Calculated properties

Crystal, System, Theory, Remark, Energy of the transition state relative to the neutral site alone and a free H atom [eV]
regular Si–O bond near the interface between amorphous SiO2 and amorphous Y2O3 on top of it, "0.7 Å into the amorphous SiO2 from interface 1, total charge 0, reaction: among the atoms of Si-O + a free H atom, a step that breaks Y-O, Y-O and Si-O and forms Y-O, Y-O, Y-O and O-H", RPBE, one path at one site in one model; a more direct path may be much lower; an end point may not be fully relaxed; may include a change elsewhere in the stack; not checked against measurements, 1.23